Calculated properties

| Formula | Space group | Case | Functional | Remark | Result |
|---|---|---|---|---|---|
| BaIrPdO6 | P312 | - | DFT-PBEsol | doubtful: the moment doesn't fit the electron count, so bands are partly filled on this k-mesh | near-Fermi-level density of states (DOS, window half-width ≈ 0.4 eV) 0.462 states/eV per atom; electron spin polarization in an energy window around EF 5.58 %; largest local spin magnetic moment μ_spin 0.995 μ_B |
| tantalum(III) nitride | P-62m | - | HSE12s | - | near-Fermi-level density of states (DOS, window half-width ≈ 0.4 eV) 0.074 states/eV per atom |
| La6SnGe | P4/mmm | neutral La vacancy (next to 8 La and 4 Sn), 32-atom supercell | optB88-vdW | - | near-Fermi-level density of states (DOS, window half-width ≈ 0.4 eV) 1.191 states/eV per atom |
| NbW3Co3NiGe4 | Pm | - | DFT (LDA) | - | near-Fermi-level density of states (DOS, window half-width ≈ 0.4 eV) 0.687 states/eV per atom |
| RuZnSn4 | I4/mcm | neutral antisite Ru on the Zn sublattice, 24-atom supercell | DFT-HSE06 | - | near-Fermi-level density of states (DOS, window half-width ≈ 0.4 eV) 0.210 states/eV per atom |
| V3Al | Pm-3n | - | r2SCAN+SOC | - | near-Fermi-level density of states (DOS, window half-width ≈ 0.4 eV) 1.433 states/eV per atom |
| Sc4Ru2NiGa | R-3m | Pb atom occupying a Ga lattice site, 1/4 substitution | r2SCAN+SOC | - | near-Fermi-level density of states (DOS, window half-width ≈ 0.4 eV) 0.509 states/eV per atom |
| RuNi3Al4 | Cmmm | - | r2SCAN+SOC | - | near-Fermi-level density of states (DOS, window half-width ≈ 0.4 eV) 0.449 states/eV per atom |
| AgPdAl3 | P3m1 | - | r2SCAN+SOC | - | near-Fermi-level density of states (DOS, window half-width ≈ 0.4 eV) 0.188 states/eV per atom |
| Co2Ni3Cu | P-3m1 | neutral Ni vacancy, 36-atom supercell | BEEF-vdW | - | near-Fermi-level density of states (DOS, window half-width ≈ 0.4 eV) 1.226 states/eV per atom; electron spin polarization in an energy window around EF -68.56 %; net spin magnetic moment per cell 29.85 μ_B; largest local spin magnetic moment μ_spin 1.743 μ_B |
| Li2CuAs | P-3m1 | - | OFR2 | - | near-Fermi-level density of states (DOS, window half-width ≈ 0.4 eV) 0.076 states/eV per atom |
| Ti3B4 | C2/m | - | DFT-HSE06 | - | near-Fermi-level density of states (DOS, window half-width ≈ 0.4 eV) 0.248 states/eV per atom |
| Sc3AgAl3Ge2 | P31m | neutral antisite Sc on the Al sublattice, 27-atom supercell | r2SCAN+SOC | - | near-Fermi-level density of states (DOS, window half-width ≈ 0.4 eV) 0.531 states/eV per atom |
| G-phase MnAl12 | - | - | DFT-PBEsol | - | near-Fermi-level density of states (DOS, window half-width ≈ 0.4 eV) 0.304 states/eV per atom |
| Ag3SbTe4 | C2/m | neutral antisite Ag on the Te sublattice (next to 4 Ag and 2 Sb), 24-atom supercell | DFT-PBEsol | - | near-Fermi-level density of states (DOS, window half-width ≈ 0.4 eV) 0.416 states/eV per atom |
| La2Zn2Al3 | Cmcm | - | DFT-HSE06 | - | near-Fermi-level density of states (DOS, window half-width ≈ 0.4 eV) 0.405 states/eV per atom; arithmetic mean of the Voigt and Reuss shear moduli 47.46 GPa; Hill-averaged Young's modulus 114.6 GPa; Hill-averaged Poisson ratio 0.207 |
| super-Cmcm indium monoantimonide | - | - | DFT-HSE06 | - | near-Fermi-level density of states (DOS, window half-width ≈ 0.4 eV) 0.292 states/eV per atom |
| Co2AlSi2 | P-3m1 | As atom occupying a Co lattice site, 16.7% As doping | DFT-PBEsol | - | near-Fermi-level density of states (DOS, window half-width ≈ 0.4 eV) 0.352 states/eV per atom |
| Ni6In2SnSb | P-6m2 | neutral Ni vacancy (next to 3 In, 5 Ni and 3 Sn), 30-atom supercell | DFT-PBEsol | - | near-Fermi-level density of states (DOS, window half-width ≈ 0.4 eV) 0.639 states/eV per atom |
| LaRuNiGa2 | P4/nmm | neutral antisite Ru on the Ga sublattice (5-fold site), 30-atom supercell | HISS | - | near-Fermi-level density of states (DOS, window half-width ≈ 0.4 eV) 0.451 states/eV per atom |
| Nb4O5 | P42/nmc | Lu atom occupying a Nb lattice site, 1/16 substitution | HISS | - | near-Fermi-level density of states (DOS, window half-width ≈ 0.4 eV) 0.069 states/eV per atom |
| In5AlAs2Sb4 | Pmm2 | neutral In vacancy (site 1 of 5), 24-atom cell | DFT-PBEsol | - | near-Fermi-level density of states (DOS, window half-width ≈ 0.4 eV) 0.382 states/eV per atom |
| Ti2Sn3SSe9 | P1 | P atom occupying a Se lattice site (site 6 of 9), 1/18 substitution | HSE12s | - | near-Fermi-level density of states (DOS, window half-width ≈ 0.4 eV) 0.288 states/eV per atom |
| Sc2ZrAl6 | P6/mmm | neutral antisite Al on the Sc sublattice, 54-atom supercell | DFT-HSE06 | - | near-Fermi-level density of states (DOS, window half-width ≈ 0.4 eV) 0.301 states/eV per atom |